Calculated properties

Compound	Space group	Method	Volume [A^3/atom]
D022 titanium trialuminide	I4/mmm, No. 139	GGA-PBEsol	15.6
Al3Ru2	I4/mmm, No. 139	r²SCAN	13.5